First-principles data

alpha-Al2O3, chlorine–carbon complex (Cl_{O}–C_{O}), lowest formation energy configuration for each q; r2SCAN (remark: not checked against measurements); relaxation volume ΔV_rel of the 0 charge state: 17.7 Å^3
wurtzite AlN (P63mc), Be on Al's site next to Ti on Al's site, charge +1, spin 1/2, about Cs symmetry, nucleus: Al with 4 N at 1.89 to 1.90 Å, 2.84 Å from the atom with the most spin; HSE06 (remark: the isotropic part lacks core polarization); smallest-magnitude principal component of A(²⁷Al): 6.34 MHz; principal ²⁷Al hyperfine coupling of second-largest magnitude: 6.35 MHz; ²⁷Al principal hyperfine constant Aii (largest in magnitude): 7.57 MHz
P4̅m2 InAlP2 with C at 3.4×10²⁰ cm⁻³ on 1.56% of P sites, long-range-ordered alloy, regularly spaced neutral dopants, constrained to the pristine r2SCAN cell, no SO coupling; LAK on r²SCAN geometries (remark: not checked against measurements); energy of the conduction-band valley at fractional position 0.21 along the Γ→Z line relative to the conduction-band minimum, undoped host: 0.137 eV; change upon doping in the energy offset from the CBM of the conduction valley at fractional position 0.21 on the path from Γ to Z: -0.012 eV; ER − Ec in the undoped host: 0.323 eV; variation with doping of Ec,R − E_CBM: -0.020 eV
reaction CH3OH* → CH3* + OH* on Mo(321) precovered with 1.2 PhEt per nm², 1.67 nm² cell, PhEt: ethylbenzene; r²SCAN+rVV10//rev-vdW-DF2 (remark: not checked against measurements); reaction energy E_rxn, non-interacting separate adsorbates: -2.66 eV